Simulation summary

W4Ge3Si5 (Cm), Zr substituting for W (site 2 of 4), 1 in 12
functional: optB88-vdW
remark: doubtful: it includes the strain energy of another functional's geometry
substitution energy: -1.06 eV

tetragonal Cs₂PbGeIBr₅ (I4mm)
functional: PBE
remark: doubtful: it includes the strain energy of another functional's geometry
formation energy: -1.27 eV/atom

TaMo₃N₄, (101̄0)-cut slab, about 7 Å thick, with As for the outermost N
functional: LDA
density of states within about 0.2 eV of the Fermi level: 0.644 states/eV per atom

PdAu (R-3m), (10-10) surface, 6.5 Å film
functional: PBEsol
work function: 5.31 eV

tetragonal SrPdCdGa₂(1 1 0) surface (P4/nmm), 8.8 Å film
functional: PET-OMAD-S (machine-learned potential)
surface energy: 0.83 J/m2

tetragonal ordered Ca₂Si₀.₅Ge₀.₅(1 0 1) surface (P4/mmm), 8.2 Å film
functional: PBEsol
surface energy: 0.54 J/m2

rhombohedral ScYO₃ (R3c), neutral vacancy on the Y sublattice (VY), 30-atom cell
functional: PBEsol
net spin moment of the cell: 3 μB
largest spin moment on one atom: 0.452 μB

3R-Nb₂CS₂, ultrathin sheet, 3 layers
functional: rev-vdW-DF2
remark: doubtful
work function: 5.78 eV

trigonal Al₄PAs₂Sb (P3m1), neutral vacancy on the Al sublattice (VAl) (next to 4 As), 32-atom cell, from the pure elements
functional: LDA
remark: doubtful: it includes the strain energy of another functional's geometry
formation energy: 3.68 eV

β-trisilicon tetranitride, B substituting for Si (BSi), 1 in 12
functional: PBE
remark: doubtful
net spin moment of the cell: 0.376 μB
largest spin moment on one atom: 0.150 μB

cubic Ba₂ZrSnO₆ (Fm3̄m)
functional: PBE
lattice constant a: 8.417 Å

Ge2BiSb3Te8 (P1), neutral Te vacancy (site 1 of 8), 28-atom cell
functional: PBEsol
mean outward shift of the defect site's first shell of neighbours: -0.046 Å
largest shift of a host atom: 0.596 Å

cubic metallic lithium (Li) (Fm3̄m), (0 0 1)-oriented surface, 17.2 Å film
functional: r2SCAN
density of states within about 0.2 eV of the Fermi level: 0.469 states/eV per atom

4H-ZnS (P63mc), Cd substituting for Zn (site 1 of 2), 1 in 16
functional: PBEsol
substitution energy: 0.57 eV

Zn3Tl3AlGa2O12 (Cm)
functional: PBE
energy of mixing from ZnTlGaO4 and ZnTlAlO4 in the R3m structure: -1.430 meV/atom

GeSe, neutral Se vacancy in a sheet, 36-atom cell
functional: LDA
computed widest gap near the Fermi level: 0.514 eV
computed gap between filled and empty levels: 0.514 eV